compound	symmetry	functional	result
Ir2Co2NiAl5	C2/m, No. 12	DFT (PBEsol)	cell volume per atom 12.4 Å³ per atom
BeAg2GeTe3S	P1, No. 1	r2SCAN meta-GGA	computed VBM–CBM gap 0.79 eV
VWS3Se	P3m1, No. 156	MS-PBEl	net magnetic moment μ 0.16 Bohr magnetons per atom
ZrTi2WC4	C2/m, No. 12	PBEsol+DMFT	highest long-lived on-site d-electron moment in the paramagnetic (PM) phase 0.043 μ_B; highest instantaneous on-site magnetic moment of the d electrons 1.497 μ_B; m*/m_band 1.032